DFT results

With HSE06 hybrid DFT, we obtain for a neutral Mo vacancy in NbWMo2Si8 (I4/mmm) (24-atom cell, from the pure elements) (remark: doubtful: it includes the strain energy of another functional's geometry) a defect formation energy of 4.8 eV.
Calculations on the neutral Al_Ni defect (site 2 of 4) in Al2GeNi9 (#123) (48 atoms per supercell, pure elements as reference) with r2SCAN meta-GGA yield a defect formation energy of -0.8 eV.
With DFT (PBEsol), we obtain for the neutral V_S defect (site 3 of 3) in Ba2HfS4 (#11) (28 atoms per supercell, pure elements as reference) a defect formation energy of 4.1 eV.
With r2SCAN meta-GGA, we obtain for the neutral V_C defect in CNS2Y4 (#164) (32 atoms per supercell, pure elements as reference) a defect formation energy of 2.2 eV.
With AM05, we obtain for a neutral S-on-Ge antisite (site 1 of 4) in SnGe4S2Te3 (Cm) (30-atom cell, from the pure elements) a defect formation energy of 1.4 eV.
Calculations on the neutral Vac_V defect (4-fold site) in Al2Mn2V3 (#166) (28 atoms per supercell, pure elements as reference) with DFT (PBEsol) yield a defect formation energy of 1.8 eV.
With HSE06 hybrid DFT, we obtain for the neutral Hg_Se defect (site 5 of 7) in Cd5Hg2Se7 (#1) (28 atoms per supercell, pure elements as reference) (remark: doubtful: it includes the strain energy of another functional's geometry) a defect formation energy of 3.5 eV.
With GAM, we obtain for a neutral Co vacancy (site 1 of 3) in Ti2CoCu (P4mm) (48-atom cell, from the pure elements) (remark: doubtful: it includes the strain energy of another functional's geometry) a defect formation energy of 2.5 eV.
With r2SCAN meta-GGA, we obtain for a neutral Rh vacancy (next to 2 Mo and 10 Rh) in MoRh7 (Fm-3m) (32-atom cell, Mo-rich) a defect formation energy of 2.0 eV.
With optB88-vdW, we obtain for a neutral Sc vacancy (next to 3 Au, 4 Ga and 1 Zn) in Sc4AuZnGa2 (R-3m) (32-atom cell, from the pure elements) (remark: doubtful: it includes the strain energy of another functional's geometry) a defect formation energy of 1.8 eV.
With r²SCAN+rVV10, we obtain for the neutral Ti_Ni defect in Ni4Si4Ti3 (#12) (33 atoms per supercell, pure elements as reference) (remark: doubtful: it includes the strain energy of another functional's geometry) a defect formation energy of 2.0 eV.
With HSE06 hybrid DFT, we obtain for the neutral V_Ag defect (site 1 of 3) in Ag6SnZn6 (#12) (26 atoms per supercell, pure elements as reference) (remark: doubtful: it includes the strain energy of another functional's geometry) a defect formation energy of 0.7 eV.
With r2SCAN meta-GGA, we obtain for the neutral V_Se defect (6-fold site) in Ca6Se8Zr (#225) (30 atoms per supercell, pure elements as reference) a defect formation energy of 5.1 eV.
Calculations on the neutral Ni_Ga defect in GaMgNiRu (#216) (32 atoms per supercell, pure elements as reference) with vdW-DF-cx (remark: doubtful: it includes the strain energy of another functional's geometry) yield a defect formation energy of 1.8 eV.
Calculations on the neutral Nb_Ti defect in Ge2NbTi2 (#127) (40 atoms per supercell, pure elements as reference) with r2SCAN meta-GGA yield a defect formation energy of 0.3 eV.
With r2SCAN meta-GGA, we obtain for the neutral V_Ta defect (site 2 of 3) in CN2Ta6 (#164) (36 atoms per supercell, pure elements as reference) a defect formation energy of 2.7 eV.
Calculations on the neutral V_S defect (site 2 of 4) in CsIn5S8 (#12) (28 atoms per supercell, pure elements as reference) with r²SCAN+D3(BJ) yield a defect formation energy of 2.5 eV.
With r²SCAN-L, we obtain for the neutral K_Cs defect in CsKO (#12) (36 atoms per supercell, pure elements as reference) (remark: doubtful: it includes the strain energy of another functional's geometry) a defect formation energy of 0.1 eV.
Calculations on the neutral V_Te defect (site 2 of 3) in ordered Mg0.4Zn0.6S0.4Te0.6 (#8) (30 atoms per supercell, pure elements as reference) with HSE06 hybrid DFT (remark: doubtful: it includes the strain energy of another functional's geometry) yield a defect formation energy of 2.7 eV.
With DFT (PBEsol), we obtain for a neutral Rh vacancy in CuRhSiS4 (Imma) (56-atom cell, from the pure elements) a defect formation energy of 3.9 eV.
Calculations on the neutral V_Co defect in AsCoHf (#62) (24 atoms per supercell, pure elements as reference) with HSE06 hybrid DFT (remark: doubtful: it includes the strain energy of another functional's geometry) yield a defect formation energy of 0.5 eV.
Calculations on the neutral V_Mg defect (site 4 of 4) in Mg4Ni5Sn6 (#8) (45 atoms per supercell, pure elements as reference) with BEEF-vdW (remark: doubtful: it includes the strain energy of another functional's geometry) yield a defect formation energy of 1.7 eV.
Calculations on a neutral O vacancy (site 3 of 4) in KB2TaO6 (Pmn21) (40-atom cell, from the pure elements) with MACE-MPA-0 (machine-learned potential) yield a defect formation energy of 6.3 eV.
Calculations on the neutral Cl_i defect in AsBrCd3Cl2 (#6) (28 atoms per supercell, pure elements as reference) with r²SCAN+D4 (remark: doubtful: it includes the strain energy of another functional's geometry) yield a defect formation energy of -0.8 eV.